DFT results

Formula; Symmetry; Case; Theory; Remark; Result
4H-SiC; P63mc; Al on Si's site next to Al on Si's site, in its lowest form at each charge; DD-r2SCAN; "the pair may not be bound; not checked against measurements"; "lowest principal value of the elastic dipole tensor for q = -2, E_F = E_VBM (positive = expansive) 9.0 eV; intermediate principal value of the elastic dipole tensor (positive = expansive) for charge state -2, Fermi level at the VBM 9.2 eV; largest eigenvalue of the defect force-dipole tensor at charge -2, with the Fermi level at the valence band edge (positive when the defect expands the lattice) 16.0 eV"
CuAu-I ordered InGaAs2; P-4m2; Pd on Ga's site, an ordered alloy, in its lowest form at each charge; r2SCAN; "the spin is unsure; not checked against measurements"; "lowest principal value of the elastic dipole tensor for q = +1, E_F = E_VBM (positive = expansive) -5.4 eV; intermediate principal value of the elastic dipole tensor (positive = expansive) for charge state +1, Fermi level at the VBM -4.8 eV; largest eigenvalue of the defect force-dipole tensor at charge +1, with the Fermi level at the valence band edge (positive when the defect expands the lattice) 8.2 eV"
corundum (Al2O3); -; Cl_O-Ca_Al associate, charge-state-specific ground-state geometry; DD-r2SCAN; "the supercell may bias an open shell's anisotropy; not checked against measurements"; "lowest principal value of the elastic dipole tensor for q = +2, E_F = E_VBM (positive = expansive) 29.6 eV; intermediate principal value of the elastic dipole tensor (positive = expansive) for charge state +2, Fermi level at the VBM 39.8 eV; largest eigenvalue of the defect force-dipole tensor at charge +2, with the Fermi level at the valence band edge (positive when the defect expands the lattice) 54.8 eV"
wurtzite GaN; -; Cd_Ga-As_N associate, charge-state-specific ground-state geometry; r2SCAN; "the pair may not be bound; not checked against measurements"; "lowest principal value of the elastic dipole tensor for q = -1, E_F = E_VBM (positive = expansive) 29.5 eV; intermediate principal value of the elastic dipole tensor (positive = expansive) for charge state -1, Fermi level at the VBM 31.3 eV; largest eigenvalue of the defect force-dipole tensor at charge -1, with the Fermi level at the valence band edge (positive when the defect expands the lattice) 31.3 eV"
cubic Y2O3; -; F_O-Ca_Y associate, charge-state-specific ground-state geometry; HSEsol; "the supercell may bias an open shell's anisotropy; not checked against measurements"; "lowest principal value of the elastic dipole tensor for q = -1, E_F = E_VBM (positive = expansive) 3.2 eV; intermediate principal value of the elastic dipole tensor (positive = expansive) for charge state -1, Fermi level at the VBM 5.1 eV; largest eigenvalue of the defect force-dipole tensor at charge -1, with the Fermi level at the valence band edge (positive when the defect expands the lattice) 5.8 eV"
C; Fd-3m; v_C-Mg_C associate, charge-state-specific ground-state geometry; r2SCAN; the spin is unsure; "lowest principal value of the elastic dipole tensor for q = -1, E_F = E_VBM (positive = expansive) 5.4 eV; intermediate principal value of the elastic dipole tensor (positive = expansive) for charge state -1, Fermi level at the VBM 17.4 eV; largest eigenvalue of the defect force-dipole tensor at charge -1, with the Fermi level at the valence band edge (positive when the defect expands the lattice) 29.4 eV"
m-HfO2; -; Sn_Hf-Al_Hf associate, charge-state-specific ground-state geometry; DD-r2SCAN; not checked against measurements; "lowest principal value of the elastic dipole tensor for q = -3, E_F = E_VBM (positive = expansive) 1.5 eV; intermediate principal value of the elastic dipole tensor (positive = expansive) for charge state -3, Fermi level at the VBM 14.4 eV; largest eigenvalue of the defect force-dipole tensor at charge -3, with the Fermi level at the valence band edge (positive when the defect expands the lattice) 30.2 eV"
monoclinic ZrO2; -; Mg_Zr-C_O associate, charge-state-specific ground-state geometry; DD-r2SCAN; "the supercell may bias an open shell's anisotropy; not checked against measurements"; "lowest eigenvalue of the elastic dipole tensor in charge state 0 (positive for lattice expansion) -5.4 eV; middle principal value of the elastic dipole tensor P_ij at q = 0 (positive = expands the crystal) 0.9 eV; largest eigenvalue of the defect force-dipole tensor at charge 0 (positive when the defect expands the lattice) 7.4 eV"
hexagonal GeO2; -; v_O-Al_Ge associate, charge-state-specific ground-state geometry; DD-r2SCAN; not checked against measurements; "lowest principal value of the elastic dipole tensor for q = +1, E_F = E_VBM (positive = expansive) -11.6 eV; intermediate principal value of the elastic dipole tensor (positive = expansive) for charge state +1, Fermi level at the VBM -0.1 eV; largest eigenvalue of the defect force-dipole tensor at charge +1, with the Fermi level at the valence band edge (positive when the defect expands the lattice) 5.0 eV"
wurtzite BeO; -; v_O-S_O associate, minimum-energy geometry along the jump path; PBEsol; "a rival form or path lies close; not checked against measurements"; "lowest principal value of the elastic dipole tensor for q = +2, E_F = E_VBM (positive = expansive) 19.1 eV; intermediate principal value of the elastic dipole tensor (positive = expansive) for charge state +2, Fermi level at the VBM 20.9 eV; largest eigenvalue of the defect force-dipole tensor at charge +2, with the Fermi level at the valence band edge (positive when the defect expands the lattice) 30.5 eV"
zircon (ZrSiO4); -; point defect In_i, minimum-energy geometry along the jump path; PBEsol; not checked against measurements; "lowest principal value of the elastic dipole tensor for q = +1, E_F = E_VBM (positive = expansive) 13.2 eV; intermediate principal value of the elastic dipole tensor (positive = expansive) for charge state +1, Fermi level at the VBM 21.5 eV; largest eigenvalue of the defect force-dipole tensor at charge +1, with the Fermi level at the valence band edge (positive when the defect expands the lattice) 33.3 eV"
bixbyite Sc2O3; -; N_O-F_O associate, charge-state-specific ground-state geometry; r2SCAN; "the supercell may bias an open shell's anisotropy; not checked against measurements"; "lowest principal value of the elastic dipole tensor for q = +1, E_F = E_VBM (positive = expansive) 2.5 eV; intermediate principal value of the elastic dipole tensor (positive = expansive) for charge state +1, Fermi level at the VBM 3.7 eV; largest eigenvalue of the defect force-dipole tensor at charge +1, with the Fermi level at the valence band edge (positive when the defect expands the lattice) 5.9 eV"
w-AlN; -; Zr_Al-O_N associate, charge-state-specific ground-state geometry; HSE06; "the spin is unsure; not checked against measurements"; "lowest eigenvalue of the elastic dipole tensor in charge state 0 (positive for lattice expansion) 6.3 eV; middle principal value of the elastic dipole tensor P_ij at q = 0 (positive = expands the crystal) 12.0 eV; largest eigenvalue of the defect force-dipole tensor at charge 0 (positive when the defect expands the lattice) 18.1 eV"
cubic GaP; -; H_i-Cd_Ga associate, charge-state-specific ground-state geometry; r2SCAN; not checked against measurements; "lowest eigenvalue of the elastic dipole tensor in charge state 0 (positive for lattice expansion) 9.5 eV; middle principal value of the elastic dipole tensor P_ij at q = 0 (positive = expands the crystal) 9.5 eV; largest eigenvalue of the defect force-dipole tensor at charge 0 (positive when the defect expands the lattice) 10.1 eV"
diamond-cubic Ge; Fd-3m; P on Ge's site next to a vacancy of Ge, in its lowest form at each charge; r2SCAN; -; "lowest eigenvalue of the elastic dipole tensor in charge state 0 (positive for lattice expansion) -18.9 eV; middle principal value of the elastic dipole tensor P_ij at q = 0 (positive = expands the crystal) -9.5 eV; largest eigenvalue of the defect force-dipole tensor at charge 0 (positive when the defect expands the lattice) 1.3 eV"
alpha-quartz SiO2; P3221; H_i-Mg_Si associate, charge-state-specific ground-state geometry; r2SCAN; not checked against measurements; "lowest principal value of the elastic dipole tensor for q = -1, E_F = E_VBM (positive = expansive) 0.3 eV; intermediate principal value of the elastic dipole tensor (positive = expansive) for charge state -1, Fermi level at the VBM 2.4 eV; largest eigenvalue of the defect force-dipole tensor at charge -1, with the Fermi level at the valence band edge (positive when the defect expands the lattice) 9.5 eV"